First-principles data

Formula & Symmetry & Case & Functional & Remark & Result & measured \\
\hline
SnGeSiN4 (010) surface & P21/m, No. 11 & 6.3 Å film & PET-OMat-S (machine-learned potential) & - & surface energy σ 1.69 J m-2 & - \\
ScAu2 & - & (001) film, about 13 Å thick, with Cu for the outermost Au & PBE & doubtful & DOS within ~0.2 eV of EF 0.677 states/eV per atom & - \\
NaCl (110) surface & - & 4.0 Å film & LDA & doubtful: it includes the strain energy of another functional's geometry & surface energy σ 0.36 J m-2 & NaCl (Fm-3m): surface energy 0.3 J/m² (single crystal) \\
La4N2Se3 & Pnnm & - & HSEsol & - & computed direct band gap 2.109 eV & - \\